* reactant complex of the gas-phase abstraction Ru(EtCp)(dmpd) + F → Ru(cyclo[C(CH2CH2)CHCHCHCH])(dmpd) + HF, doublet; dmpd: 2,4-dimethylpentadienyl: r2SCAN-D4//ωB97X-D3(BJ) (remark: not checked against measurements) H − H(separated reactants) at 298 K -259.2 kJ mol⁻¹
* Ru(0001), with a quarter layer of O in hcp hollows (2×2), Si atom (in Cl3Si; bonded to 3 Cl, and to 2 Ru of the surface) of the adsorbed product of the step Si2Cl6 → SiCl3* + SiCl3* (SiCl3 = trichlorosilyl), coverage 0.99 per nm²: r2SCAN ΔSCF on r2SCAN+rVV10 geometries (remark: its lab check passed, but had no case like this; the product may have lower forms) binding energy of the Si 2p3/2 photoemission line (zero at the Fermi level, calibrated using one measured line) 101.65 eV
* β-Si3N4(0001) with 6.0 F and 6.0 NH per nm², etch step (*N)2(*NH)SiF + HF(g) + HF(g) → (*N)(*NH)SiF2 + *NH + HF(g) (HF breaking the Si-N back bond (to *N), with a second HF as the proton's relay), 1.50 nm² cell: RPBE//r2SCAN+rVV10 (remark: not checked against measurements; a better way to the gas may need less; the product has a lower form) desorption energy E_des of the volatile product 0.06 eV
* amorphous Ga-Zn oxide (Ga:Zn = 1:1), O atom (bonded to 2 Ga and 1 Zn; to 2 Ga and 2 Zn without the defect; 2.70 Å from the defect) at an O vacancy (charge +2; the missing O was bonded to 2 Ga and 1 Zn; nearest metals Ga at 2.0 Å, Ga at 2.4 Å, Zn at 2.7 Å, Ga at 3.5 Å and Ga at 3.7 Å): LAK on r2SCAN geometries (remark: such values missed their lab check; a learned potential made the glass) electric quadrupole coupling constant C_Q of the O-17 nucleus 4.68 MHz
* a-In-Zn-O (cation ratio In:Zn = 1:5), O atom (of a hydroxyl; neighbours Zn at 2.02 Å (which has 4 O), In at 2.21 Å (6 O), In at 2.42 Å (5 O); H at 0.986 Å; 0.99 Å from the defect) at interstitial H (charge -1; as a hydroxyl; nearest metals Zn at 2.5 Å, Zn at 2.5 Å, Zn at 2.6 Å, Zn at 2.7 Å and In at 2.9 Å): LAK ΔSCF on r2SCAN geometries (remark: a learned potential made the glass; it may ionize in a larger cell; metals trap two of the electrons, and in HSE06 such forms are almost never as stable as charge +1; includes a lasting rearrangement of the glass; without the cell's charged background, about 0.2 eV higher per unit of positive charge) O 1s binding energy relative to the average for oxygen in the defect-free film 1.50 eV
* α-cristobalite SiO2(101) with 4.9 single silanols per nm², band of the Si-O stretch of OH bonded to Hf and Si (mixed with the C-C stretch of CH3 bonded to C; one mode per cell) at the reacting site after the step O-H* + Hf(OiPr)4 → O-Hf(OiPr)3* + iPrOH, 1.6 nm² cell: GGA-PBEsol (remark: not checked against measurements; another conformer than in r2SCAN+rVV10; the product may have lower forms; rough, from few k-points) total in-plane IR intensity per cell (both components added) 130 km/mol
* corundum (Al2O3), yttrium substitutional on aluminum next to a zirconium substitutional on aluminum (Y_Al–Zr_Al), charge -1, spin 1, about C1 symmetry, nucleus: O with 2 Al at 1.74 to 1.83 Å, 1 Zr at 2.10 Å and 1 Y at 2.21 Å, 2.1 Å from the atom with the most spin: PBEsol on HSE06 geometries a_iso(¹⁷O) 4.28 MHz, uniaxial hyperfine constant b of the oxygen-17 nucleus (A∥ = a + 2b) 1.55 MHz, eQV_zz/h at the ¹⁷O nucleus -2.02 MHz, atomic spin population (Voronoi partitioning) 0.100 electrons
* CO2 adsorbed on bare In0.5Ga0.5As(110), coverage 0.69 per nm², intact: ωB97M-V//r2SCAN+rVV10 (remark: the same calculation in r2SCAN+rVV10 missed its lab check; the alloy is an ordered stand-in) E_ads (negative for stable adsorption) -0.39 eV
* SiH3Cl* → SiH2Cl* + H* on NiSi2(111), Si-terminated, 7.8 CO nm⁻² precoverage, supercell area of 1.15 nm²: RPBE//rev-vdW-DF2 (remark: the layer has a lower arrangement that the search missed; the surface itself rearranges; counts from the reactant's rearranged layer; the layer is metastable) Ea,app (from the gas-phase reactant) 1.60 eV, transition-state energy relative to that on the clean surface, both referenced to the gas phase 0.84 eV
* anatase TiO2, vanadium substitutional on titanium, charge +2, spin 1/2, about C1 symmetry, nucleus: V with 6 O at 1.69 to 2.09 Å, part of the defect, 2.09 Å from the atom with the most spin: DD-PBE0 on HSE06 geometries (remark: a lower, rearranged state exists) atomic spin population (Voronoi partitioning) -0.029 electrons
* cubic Y2O3 [Ia-3], Fe on Y's site, on the Y site with 6 O neighbours at a mean 2.28 Å, net spin 3 μB at charge +2 and 4 μB at charge +1: HISS + one-dimensional multiphonon theory with HSE06 coupling (remark: the host also self-traps holes; such values missed their lab check badly, and real capture can be far faster) hole capture cross-section σp at 300 K via direct multiphonon emission, defect charge q = +1 before capture 1.9e-19 cm²
* SiH(CH3)3* → Si(CH3)3* + H* on Mo(110) precovered with 2.9 (CH3)3CN/nm², supercell area of 1.75 nm²: RPBE//rev-vdW-DF2 (remark: the saddle is mainly another motion than the bond's breaking; the reactant is unbound in this method, so this means little) forward barrier Ea,fwd, referenced to the adsorbed reactant 1.84 eV